Compound  Space group  Theory  Result
KAsF4  C2, no. 5  r2SCAN+rVV10  D_calc 3.26 g/cm3; E_hull (compound itself excluded from the hull) 17 meV per atom; cohesive energy Ec 3.85 eV atom⁻¹
Pa2Ag  R-3m, no. 166  optB86b-vdW  D_calc 13.70 g/cm3; DOS(EF) 1.801 per eV per atom
Sr5Fe6O8N4  C2  r²SCAN  D_calc 4.42 g/cm3; cohesive energy Ec 5.07 eV atom⁻¹
Rb2AgFeCl6  R-3m, no. 166  r2SCAN+rVV10  D_calc 3.48 g/cm3; E_hull (compound itself excluded from the hull) 16 meV per atom; cohesive energy Ec 3.33 eV atom⁻¹
NiFe2TiO6  R-3, no. 148  r2SCAN+rVV10  D_calc 5.26 g/cm3; E_hull (compound itself excluded from the hull) 17 meV per atom; cohesive energy Ec 5.81 eV atom⁻¹
PSCl3  Pnma, no. 62  r2SCAN+D4  D_calc 1.82 g/cm3; E_hull (compound itself excluded from the hull) 13 meV per atom
AlAsO3  R-3, no. 148  r2SCAN+rVV10  D_calc 4.04 g/cm3; E_hull (compound itself excluded from the hull) -3 meV per atom; cohesive energy Ec 5.41 eV atom⁻¹
Ba2CeTaO6  C2/m  r²SCAN  D_calc 7.20 g/cm3; E_hull (compound itself excluded from the hull) -49 meV per atom; cohesive energy Ec 6.69 eV atom⁻¹
K2TlBi  Fm-3m, no. 225  r2SCAN+rVV10  D_calc 5.76 g/cm3; E_hull (compound itself excluded from the hull) 80 meV per atom; cohesive energy Ec 2.01 eV atom⁻¹
MnVF5  C2/c, no. 15  r2SCAN+U  D_calc 3.59 g/cm3; E_hull (compound itself excluded from the hull) 6 meV per atom
YP5  P21/m  r²SCAN  D_calc 3.30 g/cm3; cohesive energy Ec 4.16 eV atom⁻¹
Y3Mn3Te8  R-3m  PBE  D_calc 5.26 g/cm3; cohesive energy Ec 3.88 eV atom⁻¹; DOS(EF) 0.23 per eV per atom